Relaxed structures from a DFT study of BCl3 adsorbed on Ge(110), with one H on each top Ge atom

They can include metastable forms and reference structures, such as a clean host or a free molecule. Learned potentials proposed many of the starting structures, and made any amorphous part.

A slab (BCl3Ge60H24), relaxed in r2SCAN+rVV10 with the first 24 atoms held:
88
Lattice="11.9997 0 0 0 11.3135 0 0 0 31" pbc="T T F"
H 2 0.518 5
H 6 0.518 5
H 10 0.518 5
H 0 3.724 5
H 4 3.724 5
H 8 3.724 5
H 2 6.175 5
H 6 6.175 5
H 10 6.175 5
H 0 9.381 5
H 4 9.381 5
H 8 9.381 5
Ge 2 1.414 6.253
Ge 6 1.414 6.253
Ge 10 1.414 6.253
Ge 0 2.828 6.253
Ge 4 2.828 6.253
Ge 8 2.828 6.253
Ge 2 7.071 6.253
Ge 6 7.071 6.253
Ge 10 7.071 6.253
Ge 0 8.485 6.253
Ge 4 8.485 6.253
Ge 8 8.485 6.253
Ge 2 -0.001 8.232
Ge 0 4.243 8.233
Ge 3.999 4.244 8.234
Ge 8 4.245 8.231
Ge 2 5.656 8.233
Ge 5.999 5.656 8.234
Ge 10.001 5.656 8.232
Ge 0 9.899 8.234
Ge 3.999 9.899 8.233
Ge 8 9.899 8.233
Ge 6 11.311 8.228
Ge 10 11.312 8.234
Ge 2 1.415 10.223
Ge 6 1.417 10.213
Ge 10 1.414 10.226
Ge 0 2.831 10.226
Ge 3.999 2.831 10.229
Ge 8 2.83 10.222
Ge 2.001 7.067 10.228
Ge 5.998 7.067 10.228
Ge 10 7.069 10.224
Ge 0.001 8.484 10.226
Ge 3.999 8.484 10.226
Ge 8 8.483 10.224
Ge 1.999 0 12.213
Ge 9.999 0.001 12.219
Ge 0 4.245 12.221
Ge 4 4.235 12.232
Ge 7.999 4.243 12.215
Ge 2.003 5.656 12.225
Ge 5.998 5.655 12.226
Ge 9.999 5.657 12.219
Ge -0.001 9.9 12.218
Ge 4 9.9 12.218
Ge 8.001 9.899 12.215
Ge 6.001 11.312 12.198
Ge 1.991 1.422 14.189
Ge 6.005 1.427 14.165
Ge 9.998 1.428 14.194
Ge 3.997 2.799 14.208
Ge 8.002 2.815 14.187
Ge 11.997 2.813 14.191
Ge 2.004 7.092 14.195
Ge 6 7.09 14.196
Ge 9.999 7.089 14.19
Ge 0.001 8.472 14.191
Ge 4.003 8.479 14.197
Ge 8 8.474 14.19
H 1.965 0.508 15.428
H 6.026 0.481 15.383
H 9.993 0.534 15.449
H 0.001 3.708 15.446
H 7.995 3.72 15.433
H 2.004 6.196 15.449
H 9.998 6.192 15.443
H 4.006 9.38 15.448
H 8.004 9.375 15.44
H 11.997 9.369 15.444
H 4.009 3.691 15.464
H 6.001 6.194 15.45
Cl 3.964 0.764 17.76
B 5.699 0.759 17.916
Cl 6.571 2.268 17.951
Cl 6.55 10.564 18.088

A slab (BCl3Ge60H24), relaxed in r2SCAN+rVV10 with the first 24 atoms held:
88
Lattice="11.9997 0 0 0 11.3135 0 0 0 31" pbc="T T F"
H 2 0.518 5
H 6 0.518 5
H 10 0.518 5
H 0 3.724 5
H 4 3.724 5
H 8 3.724 5
H 2 6.175 5
H 6 6.175 5
H 10 6.175 5
H 0 9.381 5
H 4 9.381 5
H 8 9.381 5
Ge 2 1.414 6.253
Ge 6 1.414 6.253
Ge 10 1.414 6.253
Ge 0 2.828 6.253
Ge 4 2.828 6.253
Ge 8 2.828 6.253
Ge 2 7.071 6.253
Ge 6 7.071 6.253
Ge 10 7.071 6.253
Ge 0 8.485 6.253
Ge 4 8.485 6.253
Ge 8 8.485 6.253
Ge 2 0 8.233
Ge 6.001 0 8.233
Ge 10 0 8.234
Ge -0.001 4.243 8.232
Ge 4 4.243 8.234
Ge 8.001 4.243 8.233
Ge 2 5.654 8.232
Ge 6.001 5.655 8.234
Ge 10 5.656 8.233
Ge 0 9.9 8.234
Ge 4 9.902 8.228
Ge 8 9.9 8.233
Ge 2 1.416 10.224
Ge 6.001 1.415 10.226
Ge 10 1.414 10.227
Ge 0 2.83 10.225
Ge 4.001 2.831 10.229
Ge 8 2.832 10.228
Ge 2 7.068 10.224
Ge 6 7.067 10.228
Ge 10 7.068 10.226
Ge 0 8.484 10.226
Ge 4 8.482 10.212
Ge 8 8.484 10.224
Ge 2 -0.001 12.213
Ge 0.001 4.242 12.22
Ge 4.002 4.241 12.228
Ge 7.998 4.243 12.225
Ge 2.002 5.656 12.22
Ge 6 5.662 12.23
Ge 10 5.655 12.222
Ge 0.001 9.898 12.219
Ge 4 9.901 12.195
Ge 8.001 9.898 12.215
Ge 6.001 11.312 12.216
Ge 10.001 11.312 12.219
Ge 1.999 1.422 14.19
Ge 5.999 1.417 14.196
Ge 10 1.427 14.192
Ge 0.002 2.809 14.19
Ge 4 2.804 14.199
Ge 7.997 2.807 14.194
Ge 2 7.088 14.192
Ge 6.002 7.098 14.205
Ge 10.002 7.086 14.192
Ge 0.002 8.473 14.196
Ge 3.997 8.474 14.162
Ge 8.007 8.476 14.192
H 1.991 0.518 15.437
H 6.002 0.514 15.445
H 10.003 0.53 15.445
H 0.005 3.705 15.444
H 7.996 3.702 15.448
H 2.012 6.187 15.441
H 10 6.191 15.446
H 0.004 9.369 15.449
H 3.985 9.425 15.377
H 8.026 9.386 15.434
H 3.999 3.698 15.454
H 5.987 6.204 15.458
Cl 5.953 8.935 17.786
B 4.254 9.3 17.913
Cl 3.092 8.006 18.014
Cl 3.726 10.957 17.998

A slab (BCl3Ge60H24), relaxed in r2SCAN+rVV10 with the first 24 atoms held:
88
Lattice="11.9997 0 0 0 11.3135 0 0 0 31" pbc="T T F"
H 2 0.518 5
H 6 0.518 5
H 10 0.518 5
H 0 3.724 5
H 4 3.724 5
H 8 3.724 5
H 2 6.175 5
H 6 6.175 5
H 10 6.175 5
H 0 9.381 5
H 4 9.381 5
H 8 9.381 5
Ge 2 1.414 6.253
Ge 6 1.414 6.253
Ge 10 1.414 6.253
Ge 0 2.828 6.253
Ge 4 2.828 6.253
Ge 8 2.828 6.253
Ge 2 7.071 6.253
Ge 6 7.071 6.253
Ge 10 7.071 6.253
Ge 0 8.485 6.253
Ge 4 8.485 6.253
Ge 8 8.485 6.253
Ge 0 4.243 8.234
Ge 4 4.243 8.232
Ge 8.001 4.243 8.232
Ge 2 5.657 8.234
Ge 6 5.655 8.228
Ge 10 5.657 8.234
Ge 0 9.9 8.233
Ge 4 9.901 8.234
Ge 8.001 9.901 8.233
Ge 1.999 11.312 8.233
Ge 6 11.312 8.234
Ge 10.001 11.312 8.233
Ge 2 1.41 10.226
Ge 6 1.411 10.229
Ge 10.001 1.41 10.226
Ge 0 2.827 10.226
Ge 3.999 2.825 10.221
Ge 8.001 2.825 10.221
Ge 2 7.073 10.226
Ge 6 7.074 10.214
Ge 10 7.073 10.226
Ge 0 8.488 10.226
Ge 4.001 8.489 10.228
Ge 8 8.489 10.228
Ge 6 0.007 12.233
Ge 9.999 -0.001 12.223
Ge 0 4.242 12.218
Ge 3.999 4.242 12.209
Ge 8.001 4.242 12.209
Ge 2 5.656 12.217
Ge 6 5.653 12.195
Ge 10 5.656 12.217
Ge 0 9.898 12.223
Ge 4.003 9.899 12.228
Ge 7.998 9.9 12.227
Ge 2.001 11.312 12.223
Ge 2.002 1.434 14.191
Ge 6 1.448 14.205
Ge 9.999 1.434 14.192
Ge 0 2.815 14.192
Ge 3.995 2.827 14.188
Ge 8.005 2.827 14.189
Ge 2 7.079 14.194
Ge 6.001 7.075 14.165
Ge 10.001 7.079 14.194
Ge 0 8.465 14.194
Ge 4.002 8.459 14.197
Ge 7.999 8.46 14.196
H 2.007 0.54 15.447
H 9.994 0.54 15.447
H 0.001 3.713 15.445
H 3.974 3.742 15.427
H 8.025 3.742 15.428
H 6.002 6.142 15.388
H 1.998 6.179 15.445
H 10.001 6.179 15.445
H 0.001 9.361 15.448
H 6 0.553 15.459
H 4.015 9.348 15.455
H 7.986 9.349 15.455
Cl 5.99 3.184 17.83
B 5.977 4.921 17.945
Cl 4.461 5.775 17.993
Cl 7.479 5.796 18.032
